Computed values

1. Y₂PTe [R3m, No. 160]: AM05 DOS within ~0.4 eV of EF 0.437 states/eV per atom
2. Mo₅W₆Nb [Immm, No. 71]: r2SCAN+SOC DOS within ~0.4 eV of EF 0.433 states/eV per atom
3. In₂Au [P31m, No. 157], silver at the gold position (Ag_Au) (site 1 of 2), 1-in-9 replacement: HSE06 DOS within ~0.4 eV of EF 0.343 states/eV per atom
4. NbTa₂ [I4/mmm, No. 139], neutral interstitial oxygen (Oᵢ), 27 atoms per supercell: r²SCAN DOS within ~0.4 eV of EF 1.094 states/eV per atom
5. Sr₅Ge₃ [I4/mcm, No. 140], antimony at the germanium position (Sb_Ge) (9-fold site), 1-in-12 replacement: HSE06 DOS within ~0.4 eV of EF 0.212 states/eV per atom
6. Cr₄ZrHf [F4̄3m, No. 216], titanium at the hafnium position (Ti_Hf), 1-in-4 replacement: BLYP DOS within ~0.4 eV of EF 0.901 states/eV per atom
7. AlMgCa [P6̄2m, No. 189], indium at the aluminum position (In_Al) (next to 6 Ca and 3 Mg), 1-in-9 replacement: HSE06 DOS within ~0.4 eV of EF 0.432 states/eV per atom
8. Ba7Bi3O2 [I4/mmm], neutral B interstitial, 24-atom cell: LDA (remark: doubtful: the average over energy may be far from the value at the Fermi level itself, and can even change the other way) DOS within ~0.4 eV of EF 0.308 states/eV per atom
9. Zr₂Hf₆N [Fm3̄m, No. 225], neutral hafnium vacancy defect (Vac_Hf), 36 atoms per supercell: HSE06 DOS within ~0.4 eV of EF 0.785 states/eV per atom
10. Y₆SbP₂S₃ [C2/m, No. 12], tellurium at the phosphorus position (Te_P), dopant: Te, 25%: HSE06 DOS within ~0.4 eV of EF 0.289 states/eV per atom
11. niobium (Nb) [Im3̄m, No. 229], substitutional arsenic (As_Nb), dopant: As, 3.12%: HSE06 DOS within ~0.4 eV of EF 1.065 states/eV per atom
12. B2 TiRu [Pm-3m], Mn substituting for Ru, 1 in 16: r²SCAN (remark: doubtful: the average over energy may be far from the value at the Fermi level itself, and can even change the other way) DOS within ~0.4 eV of EF 0.240 states/eV per atom
13. Mo₂Ti₂NbS₁₀ [Cm, No. 8]: rVV10 DOS within ~0.4 eV of EF 0.552 states/eV per atom
14. Pt₃TaSe₈ [P3̄m1, No. 164], chlorine at the selenium position (Cl_Se) (site 2 of 4), 1-in-24 replacement: r2SCAN+D3(BJ) DOS within ~0.4 eV of EF 0.338 states/eV per atom
15. AuCu5Sn5Bi [P1]: rev-vdW-DF2 DOS within ~0.4 eV of EF 0.376 states/eV per atom
16. MnPd14Cu [P4/mmm]: LDA DOS within ~0.4 eV of EF 1.434 states/eV per atom, DOS spin polarization near EF 7.32 %, largest atomic spin magnetic moment 3.769 μB
17. AlNiRuNb [I4̄m2, No. 119], neutral ruthenium antisite on the niobium site (Ru_Nb), 32 atoms per supercell: r²SCAN DOS within ~0.4 eV of EF 0.591 states/eV per atom
18. WAl12 [Im-3], Cu substituting for Al, 1 in 48: HSE06 DOS within ~0.4 eV of EF 0.308 states/eV per atom
19. NiAs-type AlAs [P63/mmc], Cd substituting for Al, 1 in 24: PBEsol DOS within ~0.4 eV of EF 0.272 states/eV per atom
20. Ta₆C₃N [R3, No. 146], boron at the carbon position (B_C) (site 3 of 3), 1-in-12 replacement: OFR2 DOS within ~0.4 eV of EF 0.395 states/eV per atom
21. Ta7In [Cmmm], Hg substituting for In, 16.7% Hg: r2SCAN+SOC DOS within ~0.4 eV of EF 0.831 states/eV per atom
22. CaCu5-type Fe₅Y: PBEsol DOS within ~0.4 eV of EF 0.987 states/eV per atom, DOS spin polarization near EF 0.87 %, largest atomic spin magnetic moment 2.006 μB
23. BiIn₂Ti₅ [I4/mmm, No. 139], cadmium at the indium position (Cd_In), 1-in-8 replacement: TASK DOS within ~0.4 eV of EF 0.782 states/eV per atom
24. CuCo₄ [P6̄m2, No. 187], silver at the copper position (Ag_Cu), dopant: Ag, 25%: AM05 DOS within ~0.4 eV of EF 0.952 states/eV per atom, DOS spin polarization near EF -52.52 %, net spin magnetisation per cell 24.98 μB, largest atomic spin magnetic moment 1.596 μB
25. Bi₄Ti [C2/c, No. 15]: r2SCAN+SOC DOS within ~0.4 eV of EF 0.681 states/eV per atom
26. delta-Pd2Al3 [P-3m1], Cu substituting for Pd, 1 in 18: HSE06 DOS within ~0.4 eV of EF 0.202 states/eV per atom
27. Sc3Si5 [P31m], Ge substituting for Si (6-fold site), 1 in 15: HSEsol DOS within ~0.4 eV of EF 0.297 states/eV per atom
28. Al₂Rh₆B [Fm3̄m, No. 225]: r2SCAN+SOC DOS within ~0.4 eV of EF 0.699 states/eV per atom
29. Ba2IrZn6 [P-3m1]: PBEsol DOS within ~0.4 eV of EF 0.536 states/eV per atom
30. Rh₄YSr₂Sb₃ [P4̄m2, No. 115], neutral native strontium interstitial (Srᵢ), 30 atoms per supercell: HISS (remark: doubtful: the average over energy may be far from the value at the Fermi level itself, and can even change the other way) DOS within ~0.4 eV of EF 0.377 states/eV per atom
31. Co₂RhIrZr₄ [Amm2, No. 38]: HSE06 DOS within ~0.4 eV of EF 0.357 states/eV per atom, energy relative to the composition-weighted average of Zr₂IrCo and Zr₂RhCo in their Cmcm forms -0.535 meV atom⁻¹
32. PtScRa₂O₆ [Fm3̄m, No. 225], neutral platinum vacancy defect (Vac_Pt), 40 atoms per supercell: PBEsol DOS within ~0.4 eV of EF 0.687 states/eV per atom